Computed values

r2SCAN+rVV10 run on LiAuI4 (space group #14), neutral vacancy on the I sublattice finished: change in net magnetic moment per vacancy = 1 Bohr magnetons
DFT-r2SCAN run on Pd13Si2 (11-2) surface (space group #2) finished: surface energy σ = 1.43 J m⁻²